Calculated properties

r²SCAN ΔSCF on r²SCAN+rVV10 geometries gives an O atom (in C4H8O; bonded to C, and to Si of the surface; accepting an H bond from O) of reacted butanal (inserted into a surface Si-O bond) on a-SiO2 with OH coverage of 4.1 nm⁻² (surface concentration Γ = 0.69 nm⁻²) (remark: its lab check passed, but had no case like this; one small patch, and a learned potential made the glass; the surface is metastable, as it has a lower form; other products may be lower) an O 1s core-electron binding energy (CEBE) from the adsorbate-free substrate's vacuum level on a scale anchored to one measured line of 538.45 eV, an O 1s relative binding energy (substrate line set to zero) of 0.24 eV, an initial-state O 1s chemical shift referenced to the substrate signal of 0.41 eV and a core-hole screening contribution to the O 1s BE shift relative to the substrate signal of -0.17 eV.